We ran DFT (r2SCAN) on Ti5SiAs2 in Fmmm and found that its volumetric mass density is 5.57 g/cc, its ΔE vs. competing phases is 23 meV per atom, its E_coh per atom is 5.15 eV/atom and its total DOS at the Fermi energy is 0.62 per eV per atom.